monoclinic Ge₄SeTe₃ in #6, at 4 GPa by HSE06 hybrid DFT → volume per atom 24.3 Å³ per atom